- Bi3Cu4Ag4Sb (P-43m): r²SCAN+rVV10 (remark: doubtful: it includes the strain energy of another functional's geometry) energy of mixing from AgCuSb and AgCuBi in the F-43m structure -0.038 meV/atom